Simulation summary

| Crystal | Symmetry | System | observed | Functional | Remark | Result |
|---|---|---|---|---|---|---|
| Ca8N5 | F-43m, #216 | - | - | r2SCAN | - | shear modulus 26 GPa; Young's modulus 67 GPa |
| Sr3Ga2As4 | C2/c | - | - | Boltzmann equation in r²SCAN+rVV10 | - | share of the lattice thermal conductivity that is tunnelling between modes at 300 K by the Boltzmann equation in r2SCAN 10.76 %; ratio of the best direction's lattice thermal conductivity to the worst's at 300 K by the Boltzmann equation in r2SCAN 1.42; lattice thermal conductivity in its worst direction at 300 K by the Boltzmann equation in r2SCAN 1.41 W/(m K); mean width of the phonons, as a share of their frequency, at 300 K by the Boltzmann equation in r2SCAN 1.71 %; mean lattice thermal conductivity at 300 K by the Boltzmann equation in r2SCAN 1.80 W/(m K) |
| Sc3NiAl3Ge2 | P-62m, #189 | - | - | r²SCAN, with independent particles | - | film's extinction coefficient k at 365 nm 2.75; film's refractive index n at 365 nm 3.12 |
| BaHgS2 | Pmc2_1, #26 | - | - | r²SCANh | without LO-TO splitting | top optical phonon 361 cm⁻¹ |
| orthorhombic LaInO3 | Pnma | - | - | HSE06 | - | lattice thermal conductivity along a at 300 K by the Boltzmann equation in HSE06 3.52 W/(m K); lattice thermal conductivity along b at 300 K by the Boltzmann equation in HSE06 3.56 W/(m K); lattice thermal conductivity along c at 300 K by the Boltzmann equation in HSE06 3.64 W/(m K); free path beyond which half of the heat is carried at 300 K by the Boltzmann equation in HSE06 35.6 nm; mean lattice thermal conductivity with one isotope of each element at 300 K by the Boltzmann equation in HSE06 3.59 W/(m K); share of the heat-carrying phonons' scattering that is by four-phonon collisions at 300 K by the Boltzmann equation in HSE06 14.6 % |
| BaSr2Ti2O7 | I4/mmm, #139 | - | - | Boltzmann equation in r²SCAN | - | mean width of the phonons, as a share of their frequency, at 300 K by the Boltzmann equation in r2SCAN 12.49 % |
| Ca3AlAs3 | Pnma | - | - | DD-r²SCANH with spin-orbit coupling | - | calculated band gap 1.54 eV |
| BaAg6O4 | Pnna | - | - | an independent-particle absorption spectrum (r²SCAN, shifted to HSE06's gap) | - | limiting solar efficiency of a film 50 nm thick 5.2 %; calculated height of the onset of absorption above the band gap 0.34 eV |
| Ti6Ga2C | P4/mmm, #123 | - | - | r2SCAN | - | largest atomic moment 0.71 μB; magnetisation 0.00 T; size of the spin polarisation at Fermi level 0.00 %; lead of parallel spins over the best other order -25 meV per magnetic atom |
| BaSiO3 | P2_12_12_1, #19 | - | - | r2SCAN | - | net moment 0.00 μB per atom |
| V6C2N | P-31m, #162 | - | - | r2SCAN | - | shear modulus 147 GPa; Young's modulus 373 GPa |
| B6O | R-3m | - | - | HSE06 | - | calculated band gap 2.81 eV |
| RbBiZnTe3 | Cmcm, #63 | (130) surface plane | - | r2SCAN | - | surface energy 0.21 J/m² |
| Al4GeO8 | C2/m, #12 | temperature: 300 | - | HSE06 | - | lattice thermal conductivity along c at 300 K by the Boltzmann equation in HSE06 19.75 W/(m K) |
| Sr4RhO6 | R-3c, #167 | - | - | r2SCAN | - | energy of formation -2.52 eV per atom |
| BaSiN2 | Cmce, #64 | - | - | r2SCAN | - | lattice thermal conductivity in its best direction at 300 K by the Boltzmann equation in r2SCAN 10.10 W/(m K) |
| Pr3TiSb5 | P6_3/mcm, #193 | - | - | r2SCAN | 4f moments left out | net moment 0.00 μB per atom |
| Sc4AsTe3 | Pm-3m | - | - | r2SCAN | - | shear modulus 40 GPa; Young's modulus 101 GPa |
| KNbO3 | Pm-3m | - | KNbO3 (Amm2): refractive index = 2.2 (single crystal, at 633 nm); KNbO3 (orthorhombic, Amm2): size of the birefringence = 0.1323 (single crystal, at 1064 nm) | HSE06, on the structure from B3LYP, of the electrons alone, at long wavelengths | - | refractive index in HSE06 2.289; birefringence in HSE06 0.000 |
| PbGeO3 | R-3, #148 | temperature: 900, bands: hse06, doping: 21 | - | Boltzmann transport at a constant relaxation time (r²SCAN's bands fitted to HSE06's, with spin-orbit coupling) | - | Seebeck coefficient with 10²¹ holes per cm³ at 900 K from the bands alone 141 μV/K; conductivity mass with 10²¹ holes per cm³ at 900 K 1.03 mₑ; complexity factor with 10²¹ holes per cm³ at 900 K 2.4; peak power factor with holes at 900 K for 10 fs 54.4 μW/(cm K²); peak power factor with holes at 900 K for 10 fs along the best axis 70.0 μW/(cm K²); ratio of the best axis's peak power factor with holes at 900 K to the worst axis's at that doping 1.5 |
| Zr3GeO8 | I-42m, #121 | - | - | Slack's formula on r²SCAN's elastic constants | - | lattice thermal conductivity at 300 K by Slack's formula 3.47 W/(m K) |
| IrIn5 | Pmma, #51 | - | - | r2SCAN | - | shear modulus 27 GPa; Young's modulus 73 GPa |
| Ti3VMo | R3m, #160 | - | - | r2SCAN | - | volume 16.2 Å³ per atom |
| V4SiC3 | P6_3/mmc, #194 | - | - | phonons alone in r²SCAN, at 300 K | - | mean free path of electrons at 300 K in r2SCAN, with any correction for spin-orbit coupling 1.8 nm; phonon-limited resistivity at 300 K in r2SCAN, with any correction for spin-orbit coupling 60.49 μΩ cm |
| Ag2TeSe2 | C2/m, #12 | - | - | r²SCAN+rVV10, from the Fermi surface | - | mean plasma frequency 3.17 eV |
| Bi12GeO20 | I23 | - | - | r²SCAN, for one domain at 0 K | - | size of the longitudinal piezoelectric coefficient d along c 0.0 pC/N |
| Ba2SmInSe5 | Cmc21 | - | - | r²SCAN, of the electrons alone, at long wavelengths | - | birefringence 0.099; refractive index 2.491 |
| MgZr2N3 | Pnma, #62 | - | - | r2SCAN | - | shear modulus 168 GPa; Young's modulus 404 GPa |
| Si-I | - | - | - | r2SCAN | - | energy of formation 0.00 eV per atom |
| Al6Ge5 | R-3c, #167 | - | - | r2SCAN | - | bulk modulus 74 GPa |
| LiRu2Si | Fm-3m, #225 | - | - | r2SCAN | - | spin polarisation of the current, negative for the minority spin 0.00 %; lowest plasma frequency of any direction 8.69 eV; highest plasma frequency of any direction 8.69 eV; resistivity times mean free path 4.3 10⁻¹⁶ Ω m²; resistivity times mean free path, along the best axis 4.3 10⁻¹⁶ Ω m²; resistivity times mean free path, along the worst axis 4.3 10⁻¹⁶ Ω m² |
| beta-Ta2N | - | (11-22) surface plane | - | r2SCAN | - | surface energy 2.98 J/m² |